{"compound": "ZrMn6Ge6(0001) surface", "space_group": "#191", "method": "RPBE", "work function Φ [eV]": 4.74}
{"compound": "Sc2Zr3N4(30-1) surface", "space_group": "#12", "method": "DFT (r2SCAN)", "work function Φ [eV]": 2.65}
{"compound": "YCu2Ga3(20-21) surface", "space_group": "#191", "method": "r2SCAN+rVV10", "work function Φ [eV]": 4.11}
{"compound": "Nd2Rh4In3(011) surface", "space_group": "#64", "method": "DFT (r2SCAN)", "work function Φ [eV]": 3.82}
{"compound": "Li2Mg3(0001) surface", "space_group": "#166", "method": "DFT (r2SCAN)", "work function Φ [eV]": 2.90}
{"compound": "BiIn4Te3", "space_group": "I4/mmm", "system": "(100) surface", "method": "r2SCAN+rVV10", "work function Φ [eV]": 4.42}
{"compound": "Zr7Pt10", "space_group": "Cmce", "system": "(110) surface", "method": "DFT (r2SCAN)", "work function Φ [eV]": 4.13}
{"compound": "YPt2Sn(10-11) surface", "space_group": "#194", "method": "r2SCAN+rVV10", "work function Φ [eV]": 3.45}
{"compound": "BiSc3Te2(310) surface", "space_group": "#63", "method": "r2SCAN+rVV10", "work function Φ [eV]": 4.06}
{"compound": "rock-salt lutetium monotelluride(100) surface", "method": "r2SCAN+rVV10", "work function Φ [eV]": 3.37}
{"compound": "Ti6Zn2N(10-10) surface", "space_group": "#164", "method": "DFT (r2SCAN)", "work function Φ [eV]": 4.17}
{"compound": "MgNiIn4(110) surface", "space_group": "#140", "system": "non-spin-polarized", "method": "DFT (r2SCAN)", "work function Φ [eV]": 3.96}